Calculated properties

Formula & Case & Theory & Remark & Activation barrier from the adsorbed reactant [eV] \\
\hline
reaction Ru(dmbd)(CO)* → Ru(dmbd)* + CO* on Ru(10-11) & dmbd: 2,3-dimethylbutadiene & optB88-vdW//rev-vdW-DF2 & the same calculation in rev-vdW-DF2 missed its lab check & 0.17 \\